Calculations on the neutral Ge vacancy (site 2 of 3) in monoclinic Bi1 Ga1 Ge3 Te6 (Cm) (33-atom cell, from the pure elements) with DFT (LDA) yield a formation energy of 1.0 eV.
With DFT (r2SCAN), we obtain for a neutral native Ac interstitial in trigonal Ac1 Cu1 O6 Te1 (P312) (27-atom cell) (remark: doubtful: two programs disagree under PBEsol) a calculated max. energy gap near E$_{F}$ of 1.227 eV and a calculated energy separation between the highest filled and lowest empty states of 1.227 eV.
With TM, we obtain for monoclinic As1 Cs1 Zn1 (C2/m) a calculated lowest direct bandgap of 1.079 eV.
With r2SCAN+rVV10, we obtain for substitutional Zr on the Ti site (13-fold site) in tetragonal Au3 Mn1 Ti4 (P4/mmm) (12.5% Zr) (remark: doubtful) a total magnetic moment per cell of 3.588 Bohr magnetons.
Calculations on a (110)-oriented cubic Cu1 Mg1 Ni1 Y1 surface (F$\bar{4}$3m) (11.4 Å film) with DFT (r2SCAN) yield a mean nearest-neighbour (NN) spacing of 2.700 Å, a slab thickness between the outermost nuclei of 9.582 Å and a minimum distance between any two atoms of 2.604 Å.
Calculations on a (0001)-oriented rhombohedral Co3 Ga4 surface (R$\bar{3}$m) (19.2 Å film) with r2SCAN+rVV10 yield a work function of 4.9 eV.
Calculations on monoclinic Ca1 O2 Sb2 Se3 Sr1 (Cm) with DFT (r2SCAN) yield a volumetric mass density of 5.104 g/cc, a mean nearest-neighbour (NN) spacing of 2.361 Å, a unit-cell edge length a of 13.31 Å, a b of 3.986 Å, a unit-cell parameter c of 9.369 Å and a cell angle beta (conventional cell) of 123.1 degrees.
Calculations on substitutional Cl on the Te site in triclinic Te1 Ti3 (P1) (1 in 8) with PET-OMAD-S (machine-learned potential) yield a substitutional energy of 0.6 eV.
Calculations on a (10$\bar{1}$1)-oriented hexagonal Ba1 Fe2 H6 surface (P6/mmm) (6.2 Å film) with DFT (PBEsol) yield a γ$_{surf}$ of 0.7 J m-2.
Calculations on a neutral Sc-on-Ru antisite (site 2 of 3) in Sc4VRu5 (P4/mmm) (40-atom cell, from the pure elements) with PET-OMat-S (machine-learned potential) yield a formation energy of 1.2 eV.
With WC, we obtain for Si substituting for Ga (2-fold site) in FeGa5 (I4/mcm) (1 in 20) an electronic DOS in a window of about ±0.4 eV centered on the Fermi energy of 0.604 states/eV per atom, a degree of spin polarisation around E$_{F}$ of -11.04 % and a highest spin moment of any atom of 0.276 Bohr magnetons.
Calculations on tetragonal Eu1 K1 Na1 Nb1 O5 (P4/nmm) with HSEsol yield a calculated bandgap energy of 3.5 eV.
With HSE12s, we obtain for the (100) surface of LaAuAl (Imm2) (4.6 Å film) an electronic DOS in a window of about ±0.2 eV centered on the Fermi energy of 0.695 states/eV per atom.
With DFT (r2SCAN), we obtain for a (001)-oriented orthorhombic Al2 Ni1 Pd6 surface (Fmmm) (12.0 Å film) a mean nearest-neighbour (NN) spacing of 2.527 Å, a slab thickness between the outermost nuclei of 10.12 Å and a minimum distance between any two atoms of 2.513 Å.
Calculations on monoclinic Ba2 Br2 C1 N1 P1 (Cm) with DFT (PBEsol) yield a transverse wave speed c$_{T}$ in a polycrystalline solid of 1.476 km/s and a Debye temperature from elastic constants of 160.8 K.
With DFT (r2SCAN), we obtain for a 2D sheet of In8 S2 Se3 Te3 a mean nearest-neighbour (NN) spacing of 2.647 Å, a thickness d from the bottommost to the topmost atom of 5.798 Å, a unit-cell edge length a of 8.224 Å, a b of 14.18 Å, an avg. distance from Se to its 3 NNs of 2.659 Å and an avg. distance from Te to its 3 NNs of 2.829 Å.
Calculations on a (100)-oriented monoclinic Mo4 Ta2 Ti1 W2 surface (C2/m) (19.2 Å film) with DFT (r2SCAN) yield a γ$_{surf}$ of 3.3 J m-2.
With TM, we obtain for orthorhombic Li2 Pb1 S2 Se1 (Cmc2$_{1}$) (remark: doubtful) a CBM effective mass of 0.76 m_0.
Calculations on trigonal Ga6 O18 Sc5 Y1 (P3) with SCAN (remark: doubtful: it includes the strain energy of another functional's geometry) yield a ΔE$_{mix}$ vs. P63cm YGaO$_{3}$ and P63cm ScGaO$_{3}$ of 2.138 meV atom⁻¹.
With DFT (r2SCAN), we obtain for substitutional Au on the Pt site in hexagonal Pt1 Si3 Y2 (P6/mmm) (1 in 4) a unit-cell edge length a of 8.110 Å, a unit-cell parameter c of 4.129 Å, an average bond length at the dopant site (3 nearest neighbors) of 2.398 Å and a relative change in volume per atom of 0.556 %.
With DFT (PBEsol), we obtain for Y substituting for Sc in rock-salt ScS (Fm-3m) (1 in 27) a substitutional energy of -0.1 eV.
Calculations on a neutral native Sr interstitial in tetragonal Ag5 Mg1 Sr1 (I$\bar{4}$m2) (28-atom cell, from the pure elements) with DFT (PBEsol) yield a formation energy of 3.9 eV.
With DFT (r2SCAN), we obtain for a neutral interstitial F atom in orthorhombic Al1 In2 Sb3 (Pmmn) (24-atom cell, from the pure elements) (remark: doubtful: it includes the strain energy of another functional's geometry) a formation energy of -3.5 eV.
Calculations on substitutional Sb on the Si site (9-fold site) in hexagonal Mg1 Rh6 Si4 (P$\bar{6}$m2) (1 in 12) with HSEsol yield an electronic DOS in a window of about ±0.4 eV centered on the Fermi energy of 0.259 states/eV per atom.
With optB88-vdW, we obtain for a (101)-oriented tetragonal Au5 Ca1 La4 surface (P4/mmm) (10.8 Å film) an electronic DOS in a window of about ±0.2 eV centered on the Fermi energy of 0.942 states/eV per atom.
With hybrid DFT (HSE06), we obtain for a (001)-oriented orthorhombic Ca2 Ir1 La1 surface (Pnma) (9.8 Å film) a calculated bandgap energy of 0.0 eV.
Calculations on S substituting for O (site 4 of 4) in Ba3Sr4O7 (Immm) (1 in 14) with r2SCAN+D3(BJ) yield a substitutional energy of 1.7 eV.
Calculations on the neutral Al vacancy (site 2 of 2) in monoclinic Al2 In2 N5 Sc1 (Cm) (30-atom cell, from the pure elements) with DFT (r2SCAN) yield a formation energy of 7.4 eV.
Calculations on a (11$\bar{2}$0)-oriented hexagonal C1 Ga1 V2 surface (P6$_{3}$/mmc) (5.8 Å film) with GAM yield an electronic DOS in a window of about ±0.2 eV centered on the Fermi energy of 0.616 states/eV per atom.
With DFT (r2SCAN), we obtain for a (100)-oriented orthorhombic Al1 In4 P1 Sb4 surface (Imm2) (4.4 Å film) an electron affinity (EA) of 3.7 eV.
Calculations on tetragonal Ag8 Ni1 (I4/mmm) with DFT (r2SCAN) yield an electronic DOS in a window of about ±0.4 eV centered on the Fermi energy of 0.379 states/eV per atom.
Calculations on orthorhombic P2 S1 Sb1 Sc4 (Cmmm) with DFT (PBEsol) yield a calculated bandgap energy of 0.0 eV.